Task: estimate the DFT (r2SCAN) result for Cs2TlAlCl6 (space group Fm-3m, #225) ((111) biaxial strain, ε = +1.5%) (remark: doubtful).
Answer: electron effective mass m* 0.46 m_0

Q: What does MS-B86bl give for Pb3ZnS4 (space group P4/mmm, #123) (remark: doubtful)?
A: The electron effective mass m* is 0.21 m_0.

Task: estimate the hybrid DFT (HSE06) result for KCN5O2 (space group Cc, #9) ((001) biaxial strain, ε = -1.5%) (remark: doubtful).
Answer: electron effective mass m* 5.75 m_0

Task: estimate the DFT (r2SCAN) result for ordered AuAl0.25Ga0.75O2 (space group P1, #1).
Answer: electron effective mass m* 0.89 m_0